{"formula": "YCd2BiO6", "sg": "R3", "xc": "HISS", "C13 [GPa]": 110.0, "C33 [GPa]": 200.8, "C44 [GPa]": 70.81, "Poisson's ratio (Voigt–Reuss–Hill average)": 0.316, "longitudinal acoustic velocity (polycrystalline average) [km s⁻¹]": 5.751, "transverse sound velocity vt of the polycrystalline aggregate [km s⁻¹]": 2.985}
{"formula": "Tl3TaS4", "sg": "I-43m", "xc": "WC", "E_f [eV per atom]": -0.63}
{"formula": "Sr2NiAuN", "sg": "P4/mmm", "xc": "HSE06 hybrid DFT", "remark": "doubtful: it includes the strain energy of another functional's geometry", "E_f [eV per atom]": -0.52}
{"formula": "Pb2CGe", "sg": "P3m1", "xc": "r2SCAN meta-GGA", "mass density [g/cc]": 8.300, "⟨dNN⟩ [angstrom]": 2.446, "a-axis length [angstrom]": 4.092, "unit-cell parameter c [angstrom]": 20.65, "average distance from the Pb site to its first coordination shell [angstrom]": 2.473}